First-principles data

At the r2SCAN meta-GGA level, the Cu atom at the coherent Rh/Ru interface with Rh(111) ∥ Ru(0001) (most stable site, 1 solute atom per 0.75 nm² of interface area, commensurate at 1:1 surface cells, rotation 0°, ε(Ru) = -0.6% and -0.6%) (remark: an idealized interface, with no sites tried inside the Ru) shows a nearest Rh neighbor distance of the Cu solute of 2.68 Å, a Bader charge of the copper solute of 0.23 e and a volume of the Voronoi polyhedron around the Cu solute of 13.7 Å^3.